β-Si3N4 (P63/m), C on Si's site next to P on Si's site, charge 0, spin 1/2, about C1 symmetry, nucleus: Si with 4 N at 1.72 to 1.76 Å, 2.73 Å from the atom with the most spin by HSE06 hybrid DFT (remark: the isotropic part lacks core polarization) → ²⁹Si isotropic hyperfine coupling constant -48.5 MHz, anisotropic part b of the silicon-29 hyperfine interaction (where A∥ = a + 2b) -2.55 MHz
α-quartz SiO2 (P3221), Ga on Si's site next to N on O's site, charge +1, spin 1/2, about C1 symmetry, nucleus: Si with 4 O at 1.58 to 1.73 Å, 2.83 Å from the atom with the most spin by DD-PBE0 on HSE06 geometries (remark: the isotropic part lacks core polarization) → ²⁹Si isotropic hyperfine coupling constant 8.98 MHz, anisotropic part b of the silicon-29 hyperfine interaction (where A∥ = a + 2b) -0.48 MHz
diamond cubic silicon, substitutional magnesium (Mg_Si), charge 0, spin 1, about C3v symmetry, nucleus: Si with 4 Si at 2.34 to 2.36 Å, 5.78 Å from the atom with the most spin, mean of 3 alike by PBEsol on HSE06 geometries (remark: the isotropic part lacks core polarization) → ²⁹Si isotropic hyperfine coupling constant -1.79 MHz, anisotropic part b of the silicon-29 hyperfine interaction (where A∥ = a + 2b) -0.56 MHz
4H-silicon carbide, tungsten on the silicon site (W_Si), 4H polytype, charge +1, spin 1/2, on the quasi-cubic site of Si, about Cs symmetry, nucleus: Si with 4 C at 1.88 to 1.89 Å, 3.18 Å from the atom with the most spin by DD-PBE0 on HSE06 geometries (remark: the isotropic part lacks core polarization) → ²⁹Si isotropic hyperfine coupling constant -62.1 MHz, anisotropic part b of the silicon-29 hyperfine interaction (where A∥ = a + 2b) -4.23 MHz
zinc-blende SiGe, copper interstitial (Cu_i), an ordered alloy, charge 0, spin 1/2, about Td symmetry, nucleus: Si with 4 Ge at 2.40 Å, 9.9 Å from the atom with the most spin, mean of 12 alike by PBEsol on HSE06 geometries (remark: probably depends on the cell's size; the isotropic part lacks core polarization) → ²⁹Si isotropic hyperfine coupling constant -3.68 MHz, anisotropic part b of the silicon-29 hyperfine interaction (where A∥ = a + 2b) -0.39 MHz
sinoite (disilicon dinitride oxide), vacancy–vacancy complex (V_O–V_O), charge -1, spin 1/2, about Cs symmetry, nucleus: Si with 3 N at 1.76 to 1.83 Å and 1 Si at 2.44 Å, with the most spin, mean of 2 alike by HSE06 hybrid DFT (remark: the isotropic part lacks core polarization) → ²⁹Si isotropic hyperfine coupling constant 7.73 MHz, anisotropic part b of the silicon-29 hyperfine interaction (where A∥ = a + 2b) -10.2 MHz